Calculated properties

Compound; Symmetry; Method; Result
hexagonal NaLaGd₆Zr₂N₁₀; #187; DFT-HSE06; calculated direct gap E_g^dir 1.01 eV
triclinic Hg₂OCl; #2; r2SCAN+rVV10; "calculated direct gap E_g^dir 1.45 eV; calculated E_g^SOC 1.13 eV"